GeNiSi (F-43m), (110) surface, 7.9 Å film
functional: GGA-PBE
mean density of states in a window of roughly ±0.2 eV centred on EF: 0.297 states/eV per atom

fluorite-type Al2Cu(110) slab, 12.2 Å thick film
functional: PBE+D4
remark: doubtful
mean density of states in a window of roughly ±0.2 eV centred on EF: 0.341 states/eV per atom

HfWC(11-20) slab (P3m1), 7.7 Å thick film
functional: GGA-PBEsol
mean density of states in a window of roughly ±0.2 eV centred on EF: 0.696 states/eV per atom

D022 niobium trialuminide(100) slab, 3.8 Å thick film
functional: GGA-PBE
mean density of states in a window of roughly ±0.2 eV centred on EF: 0.964 states/eV per atom